{"formula": "bare α-quartz SiO2(0001), dangling bonds closed as Si–O–Si bridges", "case": "etch step (*O)SiF3 + HCl(g) → *OH + SiClF3(g) (HCl breaking the last Si-O back bond; once the site has reacted with 3 HF), 1.44 nm² cell", "xc": "transition-state theory on HSE06-D3(BJ)//r²SCAN+rVV10 with a CCSD(T) cluster correction", "remark": "r2SCAN+rVV10 missed its lab check on barriers", "log10 of the rate of passage through the TS in s⁻¹ per free site from the gas-phase reactant at 1 Torr and 25 °C": -21.6, "log10 of the rate of passage through the TS in s⁻¹ per free site from the gas-phase reactant at 1 Torr and 250 °C": -11.4, "log10 of the rate of passage through the TS in s⁻¹ per free site from the gas-phase reactant at 1 Torr and 600 °C": -5.9, "log₁₀ of the surface reaction rate constant k (s⁻¹) from the adsorbed state at 25 °C": -16.0, "log₁₀ of the surface reaction rate constant k (s⁻¹) from the adsorbed state at 250 °C": -4.5}